KNaCmF<sub>6</sub> in P-3 | r2SCAN shifted to the HSE06 gap | calculated E<sub>onset</sub> − E<sub>g</sub> 0.12 eV | direct absorption edge (α = 10 μm⁻¹) 2.25 eV | optical absorption coefficient for vertical transitions at a wavelength of 589 nm 0.00 per μm | photovoltaic efficiency limit of a 0.5 μm film from direct optical transitions 16.7 %